First-principles data

r²SCAN+U predicts that F2Fe3O4 (space group C2/m, monoclinic) has an effective mass of electrons at an angle of 3° to [101] of 0.63 m0, an electron effective mass along [010] of 0.84 m0 and an effective mass of electrons at an angle of 11° to [10−1] of 2.8 m0.

r2SCAN predicts that O6Pr2Rb3Sm (space group C2/m, monoclinic) has an effective mass of electrons at an angle of 3° to [10−1] of 0.63 m0 and a me* perpendicular to that axis of 0.62 m0.

r²SCAN+rVV10 predicts that Bi4Se7Si (space group P-3m1, trigonal) has an electron eff. mass (ab plane) of 0.16 m0 and a conduction-band effective mass along c of 1.6 m0.

r²SCAN+rVV10 predicts that PdRb2S2 (space group Immm, orthorhombic) has an effective electron mass in the a direction of 0.51 m0, an electron effective mass along [010] of 0.91 m0 and a conduction-band effective mass along c of 13 m0.

r²SCAN+rVV10 predicts that PmCuPBr (space group R-3m) has an electron eff. mass (ab plane) of 0.59 m0 and a conduction-band effective mass along c of 1.4 m0.

r²SCAN+rVV10 predicts that C22H24N4NiO8 (space group P-1, triclinic) has a me* at 7° from the (100) plane normal of 7.5 m0 and an electron effective mass at 9° from the b axis of 10 m0.

r²SCAN+U+rVV10 predicts that Cl6FeMn (space group C2/m, monoclinic) has an effective mass of electrons at an angle of 5° to [101] of 0.93 m0, an electron effective mass along [010] of 5.5 m0 and an effective mass of electrons at an angle of 5° to [10−1] of 19 m0.

r2SCAN predicts that Li2Nb4O11 (space group C2/c, monoclinic) has a conduction-band effective mass normal to the (001) plane of 1.0 m0, an electron effective mass along [010] of 1.7 m0 and an effective electron mass in the a direction of 1.9 m0.

r2SCAN predicts that K4ReO4 (space group C2/m) has an electron m* at 18° relative to the a–b plane normal of 6.6 m0, an electron effective mass along [010] of 19 m0 and an electron mass 18° off the a-axis of 31 m0.

r²SCAN+rVV10 predicts that ordered Cd0.5Zn0.5Te0.5Se0.5 (space group I2_12_12_1, orthorhombic) has a conduction-band effective mass along c of 0.11 m0, an electron effective mass along [010] of 0.11 m0 and an effective electron mass in the a direction of 0.12 m0.

r²SCAN+rVV10 predicts that C10H13Br2N (space group Fdd2) has an electron effective mass along [010] of 4.0 m0, a conduction-band effective mass along c of 4.2 m0 and an effective electron mass in the a direction of 10 m0.

r²SCAN+rVV10 gives CsLiMgS2 (space group I-4m2, tetragonal) an electron eff. mass (ab plane) of 0.50 m0 and a conduction-band effective mass along c of 0.40 m0.

r2SCAN gives O3TiZn (space group R-3c, rhombohedral) an electron eff. mass (ab plane) of 1.5 m0 and a conduction-band effective mass along c of 0.98 m0.

r²SCAN+rVV10 gives DyKSe4Si (space group P2_1, monoclinic) an electron effective mass along [010] of 0.61 m0, an electron mass 3° off the a-axis of 0.91 m0 and an electron m* at 3° relative to the a–b plane normal of 17 m0.

r²SCAN+rVV10 predicts that AuBrCl2K4 (space group P2/m, monoclinic) has an electron effective mass along [010] of 0.30 m0, an electron mass 19° off the a-axis of 1.1 m0 and an electron m* at 19° relative to the a–b plane normal of 2.5 m0.

r²SCAN+rVV10 predicts that Ag2Rb2SnTe4 (space group Fmm2, orthorhombic) has an electron effective mass along [010] of 0.36 m0, a conduction-band effective mass along c of 0.39 m0 and an effective electron mass in the a direction of 0.48 m0.

r2SCAN predicts that Li2Cu4S3 (space group C2/m) has an electron effective mass at 2° from the c axis of 0.56 m0, an electron effective mass along [010] of 2.7 m0 and a me* at 2° from the (100) plane normal of 3.3 m0.

r²SCAN+U predicts that Fe2NiO24P6V3 (space group P1, triclinic) has an electron effective mass at 16° from the c axis of 28 m0, a me* at 12° from the (100) plane normal of 33 m0 and an electron effective mass m* along a direction tilted 16° from the reciprocal axis b* of 39 m0.

r²SCAN+U+rVV10 predicts that Cl6FrMo (space group C2/c, monoclinic) has an electron effective mass along [010] of 3.3 m0, an electron mass 7° off the a-axis of 4.6 m0 and an electron m* at 7° relative to the a–b plane normal of 8.7 m0.

r2SCAN predicts that RaCa2(CO3)2F2 (space group Cmcm) has an electron effective mass along [010] of 1.2 m0, a conduction-band effective mass along c of 1.3 m0 and an effective electron mass in the a direction of 9.8 m0.

r²SCAN+rVV10 gives Cl2O6Te2Zn3 (space group C2/m, monoclinic) an electron effective mass along [010] of 0.55 m0, a conduction-band effective mass normal to the (001) plane of 0.87 m0 and an effective electron mass in the a direction of 1.4 m0.

r2SCAN gives BeHgS2 (space group I-42d, tetragonal) an electron eff. mass (ab plane) of 0.24 m0 and a conduction-band effective mass along c of 0.32 m0.

r2SCAN predicts that AlAmO6Te (space group P-31c, trigonal) has an electron eff. mass (ab plane) of 23 m0 and a conduction-band effective mass along c of 16 m0.

r2SCAN gives Cs2K2O6RbRe (space group C2/m, monoclinic) an effective mass of electrons at an angle of 11° to [101] of 0.83 m0, an electron effective mass along [010] of 1.0 m0 and an effective mass of electrons at an angle of 14° to [10−1] of 1.2 m0.

r²SCAN+U gives BaGaO5W (space group C2/c, monoclinic) an electron effective mass at 3° from the c axis of 1.7 m0, an electron effective mass along [010] of 3.0 m0 and a me* at 3° from the (100) plane normal of 6.3 m0.

r2SCAN gives Li2DyErS4 (space group P2/m) an electron effective mass at 7° from the c axis of 0.45 m0, an electron effective mass along [010] of 0.46 m0 and a me* at 7° from the (100) plane normal of 0.58 m0.

r²SCAN+U gives CrInLi2O4 (space group I-4m2, tetragonal) an electron eff. mass (ab plane) of 0.67 m0.

r²SCAN+U predicts that CrLa2MgO6 (space group C2/m, monoclinic) has an electron effective mass along [010] of 1.1 m0 and a conduction-band effective mass along c of 2.8 m0.

r2SCAN gives K3Cm(PO4)2 (space group P21/m) an electron effective mass along [010] of 41 m0.

r²SCAN+rVV10 predicts that C14H14BrNO4 (space group P2_1, monoclinic) has an electron effective mass along [010] of 9.6 m0.

r²SCAN+U+rVV10 predicts that Cl2FeInO2 (space group Pmm2, orthorhombic) has an effective electron mass in the a direction of 3.4 m0 and an electron effective mass along [010] of 12 m0.

r²SCAN+rVV10 predicts that C8H24Cl2N4 (space group P2_1/c, monoclinic) has an effective mass of electrons at an angle of 13° to [101] of 1.0 m0, an effective mass of electrons at an angle of 23° to [10−1] of 1.5 m0 and an electron effective mass along [010] of 3.0 m0.